First-principles data

Fe7Ni2 [#164] by GGA-PBEsol (remark: without LO-TO splitting) → highest zone-center phonon frequency 277 cm-1
Cd2Pb4Se3S3 [#1] by WC (remark: doubtful) → hole mass (harmonic mean over directions) 0.330 m_e
Au3Al [Immm] by r²SCAN (remark: doubtful: two programs disagree under PBEsol) → refractive index at 193 nm 1.558
Ta3ReS8 [#187], +1.5% biaxial strain in the (0001) plane by rev-vdW-DF2 → density of states within about 0.4 eV of the Fermi level 0.617 states/eV per atom, energy relative to the unstrained cell 6.311 meV/atom, mean in-plane stress, positive in tension 3.688 GPa
Mn2CuGa [#123] by r²SCAN → net magnetic moment 1.86 μB/atom
BaCu4Se3 [#63] by GGA-PBEsol → volume 19.4 Å³/atom
Cd4SnSe5 [#139], +0.75% uniaxial strain along [110] by r²SCAN → lattice constant a 4.085 Å, lattice constant c 28.63 Å, density 6.695 g/cm³, mean distance to the nearest neighbour 2.827 Å, shortest distance from Cd to its first shell of neighbours 2.809 Å, longest distance from Cd to its first shell of neighbours 2.935 Å
Ta3Nb4 [#139] by GGA-PBEsol (remark: without LO-TO splitting) → highest zone-center phonon frequency 208 cm-1